Calculated properties

[transition-state theory on PBEsol with r2SCAN+rVV10's prefactor] a single Nb adatom at a close-packed step of Cu(100) (remark: the same calculation in r2SCAN+rVV10 missed its lab check on barriers; the adatom is metastable, as it's lower once it enters or rearranges the surface; functionals disagree on its spin; the prefactor is assumed, and may be tenfold off): push-out rate per path for descending the step at 25 °C = 3.3e+07 s⁻¹, push-out rate per path for descending the step at 100 °C = 3.3e+08 s⁻¹, push-out rate per path for descending the step at 250 °C = 4.4e+09 s⁻¹, push-out rate per path for descending the step at 400 °C = 1.9e+10 s⁻¹
[transition-state theory on RPBE with r2SCAN+rVV10's prefactor] single Ta adatom at a close-packed step on vicinal Pt(100) (remark: the same calculation in r2SCAN+rVV10 missed its lab check on barriers; the adatom is metastable, as it's lower once it enters or rearranges the surface; the prefactor is assumed, and may be tenfold off): push-out rate per path for descending the step at 25 °C = 1.5e+10 s⁻¹, push-out rate per path for descending the step at 100 °C = 4.2e+10 s⁻¹
[transition-state theory on RPBE with PBEsol's prefactor] adsorbed Pd monomer at a type-B step (triangular microfacet) on Hf(0001) (remark: the same calculation in r2SCAN+rVV10 missed its lab check on barriers; the prefactor is assumed, and may be tenfold off): push-out rate per path for descending the step at 25 °C = 0.024 s⁻¹, push-out rate per path for descending the step at 100 °C = 16 s⁻¹, push-out rate per path for descending the step at 250 °C = 25000 s⁻¹, push-out rate per path for descending the step at 400 °C = 1.5e+06 s⁻¹
[transition-state theory on PBEsol with r2SCAN+rVV10's prefactor] single Ni adatom at an A step (with a square microfacet) of Au(111) (remark: the same calculation in r2SCAN+rVV10 missed its lab check on barriers; the prefactor is assumed, and may be tenfold off; only a scale, as the barrier is under 3 kT): push-out rate per path for descending the step at 400 °C = 1.7e+11 s⁻¹
[transition-state theory on r2SCAN+rVV10 with PBEsol's prefactor] single Sn adatom at a close-packed step on vicinal V(110) (remark: this method missed its lab check on barriers; the search for paths was incomplete; the program warned about an electronic state; the prefactor is assumed, and may be tenfold off; only a scale, as the barrier is under 3 kT): push-out rate per path for descending the step at 400 °C = 6.5e+10 s⁻¹
[transition-state theory on PBEsol with r2SCAN+rVV10's prefactor] a single Ag adatom at an A step (with a square microfacet) of Al(111) (remark: the same calculation in r2SCAN+rVV10 missed its lab check on barriers; the prefactor is assumed, and may be tenfold off; only a scale, as the barrier is under 3 kT): push-out rate per path for descending the step at 25 °C = 7.6e+11 s⁻¹, push-out rate per path for descending the step at 100 °C = 8.5e+11 s⁻¹, push-out rate per path for descending the step at 250 °C = 9.7e+11 s⁻¹, push-out rate per path for descending the step at 400 °C = 1e+12 s⁻¹
[transition-state theory on r2SCAN+rVV10] adsorbed Mo monomer at a type-B step (triangular microfacet) on Ir(111) (remark: this method missed its lab check on barriers; the adatom is metastable, as it's lower once it enters or rearranges the surface; the prefactor is assumed, and may be tenfold off): push-out rate per path for descending the step at 25 °C = 2.5e+07 s⁻¹, push-out rate per path for descending the step at 100 °C = 2.8e+08 s⁻¹, push-out rate per path for descending the step at 250 °C = 4.2e+09 s⁻¹